At the r²SCAN+SOC level, the (110) surface of Pd2Ag2Al (space group I4/mmm) (4.1 Å film) shows a specific surface energy of 1.31 J m⁻².
According to HSE06, the orthorhombic TiRuSi(100) surface (space group Pnma) (6.0 Å film) (remark: doubtful: it includes the strain energy of another functional's geometry) has a specific surface energy of 2.86 J m⁻².